AgAuMg3 [Pm-3m] was studied in DFT-r2SCAN, where its total DOS at the Fermi energy calculated with SOC equals 0.33 per eV per atom.
Within DFT-r2SCAN, V2Ir9Cu [P4/mmm] is found to have a total DOS at the Fermi energy calculated with SOC of 0.70 per eV per atom and a cohesive energy per atom with spin-orbit coupling (SOC) of 6.21 eV atom⁻¹.
Within DFT-r2SCAN, BiC2SSc4 [P-6m2] is found to have a total DOS at the Fermi energy calculated with SOC of 0.23 per eV per atom.
Ba3N6PuTh2 [C2/m] was studied in DFT-r2SCAN, where its total DOS at the Fermi energy calculated with SOC equals 0.04 per eV per atom.
Within DFT-r2SCAN, CaO6RuSn [P-31c] is found to have a total DOS at the Fermi energy calculated with SOC of 0.45 per eV per atom.
Ir2Te3 [Pbcn] was studied in DFT-r2SCAN, where its total DOS at the Fermi energy calculated with SOC equals 0.10 per eV per atom.
Within DFT-r2SCAN, La2Ir4Ge3Si [P-4m2] is found to have a total DOS at the Fermi energy calculated with SOC of 0.51 per eV per atom.
Fe6CoIr5 [Immm] was studied in DFT-r2SCAN, where its total DOS at the Fermi energy calculated with SOC equals 0.74 per eV per atom and its cohesive energy per atom with spin-orbit coupling (SOC) equals 5.50 eV atom⁻¹.
InPt2SnSr [P4/nmm] was studied in DFT-r2SCAN, where its total DOS at the Fermi energy calculated with SOC equals 0.53 per eV per atom.
Within r²SCAN+rVV10, Au2Te3Se [P-1] is found to have a total DOS at the Fermi energy calculated with SOC of 0.45 per eV per atom.
Within DFT-r2SCAN, IrAgIn4 [I4/mcm] is found to have a total DOS at the Fermi energy calculated with SOC of 0.49 per eV per atom.
Bi2PdPtSr [P21/m] was studied in r²SCAN+rVV10, where its total DOS at the Fermi energy calculated with SOC equals 0.46 per eV per atom.
Within DFT-r2SCAN, Cu6Pd2Pt [C2/m] is found to have a total DOS at the Fermi energy calculated with SOC of 0.30 per eV per atom.
Within r²SCAN+rVV10, Nb2PtSe4S2 [C2/m] is found to have a total DOS at the Fermi energy calculated with SOC of 0.16 per eV per atom.
C2TcU [Pnma] was studied in DFT-r2SCAN, where its total DOS at the Fermi energy calculated with SOC equals 0.55 per eV per atom.
OSc2Sn2Sr2 [I4/mmm] was studied in DFT-r2SCAN, where its total DOS at the Fermi energy calculated with SOC equals 0.05 per eV per atom.
Within DFT-r2SCAN, RhIr3Ga4 [P4/mmm] is found to have a total DOS at the Fermi energy calculated with SOC of 0.34 per eV per atom.
Within DFT-r2SCAN, Ta3NbW2 [P4/mmm] is found to have a total DOS at the Fermi energy calculated with SOC of 0.94 per eV per atom and a cohesive energy per atom with spin-orbit coupling (SOC) of 7.41 eV atom⁻¹.
La2O2Sc4Sn3 [I4/mmm] was studied in DFT-r2SCAN, where its total DOS at the Fermi energy calculated with SOC equals 0.33 per eV per atom.
Pu3Rb2Se6 [C2/m] was studied in r²SCAN+rVV10, where its total DOS at the Fermi energy calculated with SOC equals 0.54 per eV per atom.
Within DFT-r2SCAN, Ag4AuZn4 [I4/mmm] is found to have a total DOS at the Fermi energy calculated with SOC of 0.26 per eV per atom.
Te4TiZr2 [C2/m] was studied in r²SCAN+rVV10, where its total DOS at the Fermi energy calculated with SOC equals 0.51 per eV per atom.
Within DFT-r2SCAN, SbSn3Zr5 [P63/mcm] is found to have a total DOS at the Fermi energy calculated with SOC of 0.40 per eV per atom.
CdSn3Sr2Zn4 [P-4m2] was studied in DFT-r2SCAN, where its total DOS at the Fermi energy calculated with SOC equals 0.28 per eV per atom.